Computed values

When a Ga atom (in CH5GaN; bonded to N and C, and to 2 N of the surface) of the adsorbed product of the step N-GaMe2* + NH3 → N-GaMe(NH2)* + CH4 (earlier: GaMe3 binds at N-H and loses Me as CH4) on GaN(10-10) slab with each top Ga terminated by a single NH2 and each top N by a single H (adsorbate coverage of 1.01 per nm²) is calculated with PBEsol ΔSCF on r2SCAN+rVV10 geometries (remark: not checked against measurements; the product may have lower forms), the Ga 2p3/2 binding energy shift relative to Ga bonded to 3 C in gas-phase trimethylgallium is -2.15 eV.

When a Ga atom (bonded to 3 C, and to As of the surface) of intact adsorbed GaMe3 on clean GaAs(110) (adsorbate coverage of 0.74 per nm²) is calculated with HSE06 ΔSCF on r2SCAN+rVV10 geometries (remark: not checked against measurements; at best metastable, as a reacted form is lower), the Ga 2p3/2 binding energy shift relative to Ga bonded to 3 C in gas-phase trimethylgallium is -2.17 eV.

When a surface Ga atom (bonded to 3 O, and to F of the adsorbate; 0.1 Å below the adsorbate-free surface's top heavy atom) beside reacted SiF4 (split into F3Si (on Ga and O) and F (on Ga)) on clean (010) surface of β-Ga2O3 (adsorbate coverage of 0.73 per nm²) is calculated with HSE06 ΔSCF on r2SCAN+rVV10 geometries (remark: its lab check passed, but had no case like this; the surface is metastable, as it has a lower form; other products may be lower), the gallium 2p3/2 core-electron binding energy shift (ΔCEBE) from the same level in the substrate is 0.15 eV.